Computed values

Formula, Symmetry, System, Theory, Remark, Principal ⁶⁹Ga hyperfine value (smallest in size) [MHz], Principal ⁶⁹Ga hyperfine value (middle in size) [MHz], Principal ⁶⁹Ga hyperfine value (largest in size) [MHz]
wurtzite GaN, P63mc, "As on N's site next to Be on Ga's site, charge 0, spin 1/2, about Cs symmetry, nucleus: Ga with 3 N at 1.92 to 1.93 Å and 1 As at 2.30 Å, 2.3 Å from the atom with the most spin", HSE06, the isotropic part lacks core polarization, -27.9, -43.2, -43.5